[DFT-HSE06] Sc3RhAl3Sn2 (P-62m), (10-10) surface, 18.0 Å film (remark: doubtful: it includes the strain energy of another functional's geometry): surface formation energy = 1.1 J m-2
[BEEF-vdW] SrPt2ZnGe(100) (I-4m2), 10.8 Å slab (remark: doubtful: it includes the strain energy of another functional's geometry): surface formation energy = 0.9 J m-2
[HSE03] Pt2Au3Ag2(100) (C2/m), 9.5 Å slab (remark: doubtful: it includes the strain energy of another functional's geometry): surface formation energy = 1.3 J m-2
[DFT-HSE06] beta-Cr2N(10-10), 8.2 Å slab (remark: doubtful: it includes the strain energy of another functional's geometry): surface formation energy = 2.4 J m-2
[DFT (LDA)] Ba2MgB2S6 (C2/m), (100) surface, 5.0 Å film (remark: doubtful: it includes the strain energy of another functional's geometry): surface formation energy = 0.6 J m-2
[DFT-HSE06] Mg3TiRh4(10-10) (R-3m), 6.3 Å slab (remark: doubtful: it includes the strain energy of another functional's geometry): surface formation energy = 2.0 J m-2
[DFT (LDA)] Ag2SnSe2Te(010) (Cmc21), 11.3 Å slab (remark: doubtful: it includes the strain energy of another functional's geometry): surface formation energy = 0.3 J m-2
[DFT (LDA)] SrCa2Al(110) (P4/mmm), 8.0 Å slab: surface formation energy = 0.7 J m-2
[DFT-HSE06] InAl2N3 (Cc), (010) surface, 9.7 Å film: surface formation energy = 2.0 J m-2
[DFT-HSE06] WMoRu6(10-11) (P-3m1), 8.3 Å slab (remark: doubtful: it includes the strain energy of another functional's geometry): surface formation energy = 3.1 J m-2
[r²SCAN+D3(BJ)+SOC] FrScSe2(11-20) (P63/mmc), 8.0 Å slab (remark: doubtful: it includes the strain energy of another functional's geometry): surface formation energy = 0.5 J m-2
[DFT-r2SCAN] Ti2NbIn(001) (Cmcm), 9.4 Å slab: surface formation energy = 1.9 J m-2